When MgIn2Te4 (magnesium indium telluride) (space group P-42m) is calculated with HSE06 hybrid DFT, the mean atomic volume is 36.0 Å³ per atom. When NiRh2InC (space group P4/mmm) is calculated with GGA-PBEsol, the mean atomic volume is 12.7 Å³ per atom.